Computed values

We ran DFT (LDA) on Ti$_{3}$Sn (space group Pm$\bar{3}$m) ((110) biaxial strain, ε = -1.2%) and found that its volume per atom is 16.6 Å³/atom.
When Cd$_{7}$In$_{3}$O$_{2}$ (space group Cmmm) is calculated with MACE-MPA-0 (machine-learned potential), the lowest optical-branch frequency at the BZ center (negative for an imaginary mode) is -161.0 cm^-1.
We ran GAM on GaAl$_{3}$P$_{4}$ (space group Pmm2) (under biaxial strain of +1.5% in the (100) plane, other dimensions fixed) (remark: without LO-TO splitting) and found that its highest optical phonon frequency at Γ is 419 cm^-1.
When Ti$_{4}$Mo$_{3}$ (space group Cm) ((010) biaxial strain, ε = -2%) is calculated with HSE12, the computed bandgap energy is 0.00 eV.
When CaCuO$_{2}$ (space group Cmmm) ((010) biaxial strain, ε = +3%) is calculated with HISS (remark: doubtful), the computed bandgap energy is 0.22 eV. Experiment gives unstrained CaCuO2 (P4/mmm) a band gap of 1.5 eV.
We ran MACE-MPA-0 (machine-learned potential) on InGa2AlP4 (space group I-4) and found that its K$_{0}$ is 82 GPa.
We ran DFT-PBEsol on Ba2GaSnAs (space group P21/m) and found that its volume per atom is 34.4 Å³/atom.
We ran SevenNet-0 (machine-learned potential) on Ni2CuSn (space group Fm-3m) and found that its enthalpy of formation is -0.15 eV/atom.
We ran hybrid DFT (HSE06) on Zn3CrO6 (space group R3) and found that its absorption edge at α = 10 μm⁻¹ is 2.073 eV, its reflectance (589 nm) is 30.40 %, its n at 589 nm is 3.371, its Im(ñ) at 589 nm is 0.516, its n at 193 nm is 1.781 and its Im(ñ) at 193 nm is 1.625.
When NaLaPb$_{2}$O$_{6}$ (space group P4/mmm) is calculated with MACE-MPA-0 (machine-learned potential), the lowest optical-branch frequency at the BZ center (negative for an imaginary mode) is -124.0 cm^-1.
We ran PET-OMat-S (machine-learned potential) on Cu6InSn (space group P-6m2) (+0.75% biaxial strain in the (0001) plane) and found that its volume per atom is 14.5 Å³/atom.
When TaV$_{3}$O$_{8}$ (space group R$\bar{3}$) is calculated with DFT (r2SCAN), the enthalpy of formation is -2.59 eV/atom.